Computed values

| Compound | Space group | System | Method | Substitution energy [eV] |
|---|---|---|---|---|
| CsCl-type ruthenium aluminide | - | Si-on-Al substitution (Si_Al), sublattice concentration 1/16 | SevenNet-l3i5 (machine-learned potential) | -0.42 |
| ordered Hf1.5Ti0.5AlC | P3m1 | Zr-on-Ti substitution (Zr_Ti), sublattice concentration 1/4 | PET-MAD-S 1.6 (machine-learned potential) | -0.06 |